formula	space group	functional	result
monoclinic Pb$_2$Lu$_2$Bi$_4$O$_{11}$	No. 8	r²SCAN+U	ρ$_{calc}$ 9.37 g/cc; formation energy ΔE$_{cp}$ relative to the most competing phases 71 meV atom⁻¹
monoclinic Ba$_2$Be$_2$HfO$_6$	No. 12	DFT-r2SCAN	ρ$_{calc}$ 6.41 g/cc; atomization energy per atom 6.42 eV per atom